A substitutional Sb impurity at the Si site in MgPtSi in #62 (site fraction 1/16) was studied in vdW-DF3-opt2 (remark: doubtful: it includes the strain energy of another functional's geometry), where its energy of substitution equals 0.82 eV. The neutral Ni vacancy in double perovskite Bi2MnNiO6 in #14 (40-atom simulation cell) was studied in r2SCAN, where its net spin magnetization integrated over the cell equals 16 μB and its maximum local spin moment equals 2.607 μB. Within r2SCAN, Pu2Ni2Sn in P4/mbm (remark: not the ground state) is found to have a theoretical band gap E_g of 0.00 eV. Within r2SCAN+rVV10, the neutral O vacancy (site 4 of 5) in Fe9O10 in #2 (38-atom simulation cell) (remark: not the ground state) is found to have a density of states within about 0.4 eV of the Fermi energy of 0.268 states/eV per atom, a spin polarization near the Fermi level of -99.08 %, a net spin magnetization integrated over the cell of 74 μB and a maximum local spin moment of 3.787 μB. Within r2SCAN, the neutral Pb vacancy in O8Pb2TeU in #14 (24-atom simulation cell) is found to have a theoretical largest spacing between adjacent energy levels near the Fermi level of 1.118 eV and a theoretical gap between the highest occupied and lowest unoccupied levels of 1.118 eV. A substitutional Co impurity at the Rh site in Ir6RhTi in #225 (site fraction 1/4) was studied in HISS (remark: doubtful), where its net spin magnetization integrated over the cell equals 0.150 μB. The (100) surface of CuTa2O6 in P-1 (3.6 Å film) was studied in HSEsol (remark: not the ground state), where its electron affinity (EA) equals 4.34 eV. Within r2SCAN+D3(BJ)-ATM, the (100) surface of SrO2 in Immm (14.7 Å film) is found to have an electron affinity (EA) of 1.27 eV. A (100) slab of CoLaNiP2 in #119 (3.8 Å thick film) was studied in r2SCAN+rVV10, where its net magnetization equals 0.00 Bohr magnetons per atom. HfPd6Zn5 in #65 was studied in r2SCAN+SOC, where its density of states within about 0.4 eV of the Fermi energy equals 0.311 states/eV per atom. Within PBEsol, a substitutional Ta impurity at the Ca site in Ba2CaO6Ru in #225 (site fraction 1/4) (remark: not the ground state) is found to have an energy of substitution of -3.17 eV. A (100) slab of Co2Ni3Pt5 in #12 (8.1 Å thick film) was studied in r2SCAN, where its work function φ equals 4.59 eV.